Simulation summary

Formula  Case  Functional  Remark  Zn 2p3/2 XPS peak position on a binding-energy scale zeroed at the adsorbate-free surface's vacuum level and calibrated with one measured line [eV]
amorphous InGaZnO₄ surface at a coverage of 6.9 OH per nm²  surface Zn atom (bonded to 3 O, and to Cl of the adsorbate; 3.3 Å below the adsorbate-free surface's top heavy atom) beside reacted GaCl3 (split into Cl2Ga (on O) and Cl (on Zn)), coverage 0.86 per nm²  HSE06 ΔSCF on r2SCAN+rVV10 geometries  its lab check passed, but had no case like this; one small patch, and a learned potential made the glass; the surface is metastable, as it has a lower form; its calibration, in a metal, may not carry over; other products may be lower  1026.24
hydroxylated wurtzite ZnO(0001) (5.6 bridging OH/nm²)  surface Zn atom (bonded to 5 O; 1.2 Å below the adsorbate-free surface's top heavy atom; one of 2 alike) beside reacted H2S (split into SH (on Zn) and H (on O)), coverage 0.92 per nm²  r2SCAN ΔSCF on r2SCAN+rVV10 geometries  its lab check passed, but had no case like this; the slab has an unscreened polarization field; the slab's own field lowers the top's lines by roughly 0.2 eV against the substrate's; its calibration, in a metal, may not carry over; other products may be lower  1024.29